Calculated properties

Formula  Space group  System  Functional  Remark  Result
In2Al4N3As3  P3m1  -  HSE06  -  DOS near E_F (about ±0.4 eV) 0.049 states/eV per atom; VRH shear modulus G 37.44 GPa; VRH Young's modulus 99.69 GPa; c11 138.2 GPa; c12 75.67 GPa; c13 64.36 GPa
cubic VW₃  #225  -  HISS  -  DOS near E_F (about ±0.4 eV) 0.329 states/eV per atom
orthorhombic CuSrO₂  #63  -  r2SCAN  -  DOS near E_F (about ±0.4 eV) 0.414 states/eV per atom; spin polarisation in the vicinity of the Fermi level -48.28 %; largest normal-mode wavenumber at the simulation cell's Brillouin-zone center 532.8 cm^-1; largest atomic spin magnetic moment 0.566 μB
triclinic ordered SrMo₀.₅W₀.₅O₃  #2  -  BEEF-vdW  -  DOS near E_F (about ±0.4 eV) 0.402 states/eV per atom
CsCl-type AlRh  -  -  r2SCAN+rVV10  -  DOS near E_F (about ±0.4 eV) 0.309 states/eV per atom
La3Tl2Al  C2/m  -  LDA  -  DOS near E_F (about ±0.4 eV) 0.791 states/eV per atom
Nb3Pd  Pm-3n  -  OFR2  -  DOS near E_F (about ±0.4 eV) 1.126 states/eV per atom
monoclinic CrZrHfN₃  #5  -  r2SCAN+rVV10  -  DOS near E_F (about ±0.4 eV) 0.279 states/eV per atom; spin polarisation in the vicinity of the Fermi level 4.77 %; largest atomic spin magnetic moment 2.698 μB
Sr2CaPd3Si6  C2/m  -  HSE06  -  DOS near E_F (about ±0.4 eV) 0.225 states/eV per atom
orthorhombic Ge₃Si₂C  #44  -  r2SCAN+D3(BJ)-ATM  -  DOS near E_F (about ±0.4 eV) 0.043 states/eV per atom
Mn2PtNi9  P-3m1  -  optB88-vdW  -  DOS near E_F (about ±0.4 eV) 1.298 states/eV per atom; spin polarisation in the vicinity of the Fermi level -17.84 %; largest atomic spin magnetic moment 3.334 μB
YHfSb  I4/mmm  -  HSE12s  -  DOS near E_F (about ±0.4 eV) 0.783 states/eV per atom
tetragonal Al₆NiCo₃Ti₂  #107  -  WC  -  DOS near E_F (about ±0.4 eV) 0.639 states/eV per atom
cubic SnCu₃  #221  -  PBEsol  -  DOS near E_F (about ±0.4 eV) 0.295 states/eV per atom; largest normal-mode wavenumber at the simulation cell's Brillouin-zone center 221.8 cm^-1
orthorhombic Cu₂Rh₃Ca₂B₄  #69  -  r2SCAN+rVV10  -  DOS near E_F (about ±0.4 eV) 0.346 states/eV per atom
monoclinic Al₄GaInN₅As  #8  -  SOGGA11  -  DOS near E_F (about ±0.4 eV) 0.071 states/eV per atom; mixing enthalpy with respect to Cm Ga₂Al₄N₅As and Cm In₂Al₄N₅As -12.70 meV/atom
monoclinic AuIrFe₂  #12  -  MS-B86bl  -  DOS near E_F (about ±0.4 eV) 0.764 states/eV per atom; spin polarisation in the vicinity of the Fermi level -36.78 %; largest atomic spin magnetic moment 3.123 μB
cubic RuTe₂  -  under 1 GPa  PBEsol  -  DOS near E_F (about ±0.4 eV) 0.647 states/eV per atom; VRH shear modulus G 85.14 GPa; VRH Young's modulus 211.7 GPa; c11 283.1 GPa; c12 64.41 GPa; c44 71.98 GPa
MgAl2B6  R-3m  -  BEEF-vdW  -  DOS near E_F (about ±0.4 eV) 0.104 states/eV per atom; mixing enthalpy with respect to P6/mmm AlB₂ and P6/mmm MgB₂ -32.59 meV/atom
tetragonal ordered Nb₄CuAl₀.₅In₀.₅  #89  -  LDA  -  DOS near E_F (about ±0.4 eV) 0.903 states/eV per atom
orthorhombic Zn₆Pd₃Ti₂Zr  #44  -  r2SCAN  -  DOS near E_F (about ±0.4 eV) 0.446 states/eV per atom; largest normal-mode wavenumber at the simulation cell's Brillouin-zone center 260.8 cm^-1; mixing enthalpy with respect to F4̄3m TiPdZn₂ and F4̄3m ZrPdZn₂ 2.227 meV/atom
orthorhombic AuPd₂Hf  #69  -  vdW-DF2  -  DOS near E_F (about ±0.4 eV) 0.362 states/eV per atom
HfZr3Sb2  P1  -  optB88-vdW  -  DOS near E_F (about ±0.4 eV) 0.703 states/eV per atom
tetragonal ordered Mg₀.₂₅Zn₀.₇₅ZrRh  #107  -  HSE12s  -  DOS near E_F (about ±0.4 eV) 0.489 states/eV per atom
orthorhombic Cu₂CdO₃  #59  -  HSE06  -  DOS near E_F (about ±0.4 eV) 0.203 states/eV per atom
Ni5Sn  Cmmm  -  r2SCAN-L  doubtful: the cells may be in different spin or electronic states, so their differences needn't come from the stated change  DOS near E_F (about ±0.4 eV) 1.432 states/eV per atom
tetragonal AlCuNb₄  #97  -  PBEsol  -  DOS near E_F (about ±0.4 eV) 0.900 states/eV per atom; largest normal-mode wavenumber at the simulation cell's Brillouin-zone center 404.7 cm^-1
tetragonal CoTa₅  #123  -  r2SCAN+rVV10  -  DOS near E_F (about ±0.4 eV) 0.955 states/eV per atom
trigonal ordered HfS₀.₄Se₁.₂Te₀.₄  #156  -  rVV10  -  DOS near E_F (about ±0.4 eV) 0.228 states/eV per atom; VRH shear modulus G 21.56 GPa; VRH Young's modulus 53.48 GPa; c11 102.0 GPa; c12 21.11 GPa; c13 12.32 GPa
Ba5Ca3Cd2  P1  -  optB88-vdW  -  DOS near E_F (about ±0.4 eV) 1.269 states/eV per atom
trigonal GaAl₂Pt₉  #164  -  PBEsol  -  DOS near E_F (about ±0.4 eV) 0.579 states/eV per atom
tetragonal MoVTa₁₀  #139  -  rev-vdW-DF2  -  DOS near E_F (about ±0.4 eV) 1.288 states/eV per atom